Si(100) slab with H surface coverage of 13.5 atoms per square nanometre, built from the bare p(2×2) surface with buckled dimers, A = 1.18 nm² per surface cell
functional: r2SCAN+rVV10
remark: a rebuilt layer, which a real surface needn't reach
Q_Bader (mean, before modification) of surface Si that ends up bonded to 1 added H: 0.07 e
⟨q_Bader⟩ after modification, surface Si coordinated by 1 added H: 0.68 e
starting mean length of the surviving Si–Si back bonds at surface Si to which 1 added H will be bonded: 2.373 Å
average backbond length to Si after the modification for surface Si bound to 1 of the added H (intact backbonds only): 2.349 Å

isolated Ru adatom on Ru(0001) with 0.25 ML N
functional: DFT (PBEsol)
remark: functionals disagree on its spin; the added element's arrangement is assumed
shortest distance to an N atom at the most stable adsorption site: 1.85 Å
vertical distance above the outermost atom of the clean surface, at the minimum-energy site: 0.80 Å
Bader charge at the lowest-energy site: 0.30 e
Hirshfeld spin moment (absolute value) of the adsorbed atom at its global-minimum adsorption site: 0.00 μ_B

the gas-phase reaction SeH(OtBu) → SeH(OH) + Me2C=CH2
functional: transition-state theory on ωB97M(2)//PBE0-D3(BJ)
remark: not checked against measurements
log10(k∞/s⁻¹) at 200 °C: -11.3
log10(k∞/s⁻¹) at 300 °C: -6.9
log10(k∞/s⁻¹) at 400 °C: -3.7

RhAl (Pm-3m), free-standing 0.74 nm thick (100) film, 5 atomic layers, both faces Al-terminated
functional: RPBE on rescaled r2SCAN geometries
remark: functionals differ widely on its moments
electronic density of states at the Fermi energy, N(EF): 0.737 states/(eV atom)